Calculated properties

formula & case & theory & remark & result \\
\hline
conversion of CH$_3$C(O)OOH and Si(OH)(GeH$_3$)(SiH$_3$)$_2$ to CH$_3$COOH and Si(OH)(SiH$_3$)$_2$(OGeH$_3$) in an aqueous medium & 1 M undissociated species in pure water, implicit solvent only & DLPNO-CCSD(T)/CBS//B3LYP-D4 plus ωB97M-V/SMD solvation & checked against only a few measurements & ΔG of reaction (25 °C) -450.7 kJ mol⁻¹ \\
amorphous Ga-Zn oxide (Ga:Zn = 2:1) & O atom (neighbours Ga at 1.82 Å (which has 4 O), Ga at 1.90 Å (3 O), Ga at 1.90 Å (4 O); 2.93 Å from the defect) at an O vacancy holding one H (charge 0; as H on metal; the missing O was bonded to 3 Ga; nearest metals Ga at 1.6 Å, Ga at 1.9 Å, Ga at 2.1 Å, Ga at 3.6 Å and Ga at 3.6 Å) & LAK on r²SCAN geometries & not checked against measurements; a learned potential made the glass; this form is never the stable one in HSE06 & ¹⁷O isotropic hyperfine coupling constant -92.0 MHz; smallest-magnitude principal value of the ¹⁷O hyperfine tensor -77.0 MHz; ¹⁷O HFC tensor principal value of intermediate magnitude -78.0 MHz; principal value of A(¹⁷O) with the largest magnitude -122 MHz \\